First-principles data

Crystal, System, Theory, Remark, Relaxation volume in charge state 0 [Å3], Strain derivative of the formation energy in charge state 0 under tensile biaxial strain in the (001) plane [meV/%], "∂E_form/∂ε for [100] uniaxial loading with free lateral relaxation, tensile strain positive, charge 0 [meV/%]"
rutile tin dioxide, "Ga incorporated on the Sn sublattice next to Ta incorporated on the Sn sublattice (GaSn–TaSn), minimum-energy configuration at every charge state", HSE06, not checked against measurements, -6.5, 72, 15